First-principles data

According to LDA, CdHgZnTe3 (space group Imm2, No. 44) has a mean atomic volume of 31.5 A^3/atom.
At the PBE level, CaAu2In (space group Fm-3m, No. 225) shows a mean atomic volume of 22.0 A^3/atom.
According to PBE+U, Eu3Ir3Sb4 (space group I-43d) has a mean atomic volume of 25.1 A^3/atom.
According to vdW-DF-cx, ordered Cd0.5Zn0.5Se (space group R3m, No. 160) ((0001) biaxial strain, ε = -1%) has a mean atomic volume of 25.1 A^3/atom.